Task: estimate the r2SCAN result for interstitial Cl near the interface of amorphous HfO2 on amorphous InGaZn4O7 (3.2 Å into the amorphous InGaZn4O7 from interface 2, bonded to 3 Hf + 1 In + 1 Zn at charge +3, bonded to 2 Zn at charge -1) (remark: one site in one model; a metastable level in HSE06; the glass itself may hold the carrier; the same calculation in HSE06 missed its lab check).
Answer: thermodynamic charge-state transition energy (0/-1) measured from the valence band top of amorphous InGaZn$_{4}$O$_{7}$ 0.67 eV